First-principles data

CdBe₄S₂Se₃ (space group Imm2) by r2SCAN -> lowest optical phonon at the zone centre (negative if imaginary) 49.87 cm⁻¹, mean electronic relative permittivity 5.620, long-wavelength refractive index (mean over directions) 2.371
Cu2CoBr4 (space group I-42m) by BEEF-vdW -> formation energy -0.49 eV/atom